Formula & Case & Functional & Remark & Bader charge of Hf (ground state) [e] & Bader charge of Hf (with the core hole, counting its charge) [e] \\
\hline
fluorinated monoclinic HfO2(001), with 7.6 bridging F per nm² & surface Hf atom (bonded to 4 O and 2 F, and to Br of the adsorbate; 1.1 Å below the adsorbate-free surface's top heavy atom) beside intact adsorbed HBr, coverage 0.95 per nm² & r2SCAN on r2SCAN+rVV10 geometries & one of several forms of this termination; the surface is metastable, as it has a lower form; at best metastable, as a reacted form is lower & 2.64 & 2.79 \\